With r2SCAN+rVV10, we obtain for I-42d CuInSe2(101) on P42/mnm TiO2(110) a work of separation (WoS) of 0.65 J m⁻², a minimum interfacial distance of 2.20 Å and a dipole potential step across the interface of 0.10 eV.
With r2SCAN+rVV10, we obtain for tetragonal CuBS2 (103)/orthorhombic SrCaSn (001) a work of separation (WoS) of 1.04 J m⁻², a minimum interfacial distance of 2.53 Å and a dipole potential step across the interface of 1.57 eV.
With r2SCAN+rVV10, we obtain for hexagonal ZnO (11-20)/tetragonal AlGaAs2 (112) [zincblende (110)] a work of separation (WoS) of 1.16 J m⁻², a minimum interfacial distance of 1.81 Å and a dipole potential step across the interface of 0.29 eV.
Calculations on R-3m Sr3P2O8(0001) on R-3m TlBiTe2(0001) with r2SCAN+rVV10 yield a work of separation (WoS) of 0.34 J m⁻², a minimum interfacial distance of 2.67 Å and a dipole potential step across the interface of -1.39 eV.
Calculations on orthorhombic Ti6Ge5 (011)/monoclinic MoTe2 (001) with r2SCAN+rVV10 yield a work of separation (WoS) of 1.31 J m⁻², a minimum interfacial distance of 2.65 Å and a ΔΦ (Ti6Ge5 relative to MoTe2) of -0.77 eV.
With r2SCAN+rVV10, we obtain for cubic NiAl (111)/rhombohedral Bi2Te3 (0001) (remark: this method failed a lab check: work of separation) a work of separation (WoS) of 1.20 J m⁻².
With r2SCAN+rVV10, we obtain for tetragonal Ca4As2O (001)/hexagonal AlN (10-10) a work of separation (WoS) of 1.11 J m⁻², a minimum interfacial distance of 2.32 Å and a dipole potential step across the interface of -0.85 eV.
With r2SCAN+rVV10, we obtain for P63/mmc Ti3Al(10-10) on P21/c ZrO2(110) (remark: this method failed a lab check: work of separation) a work of separation (WoS) of 2.44 J m⁻².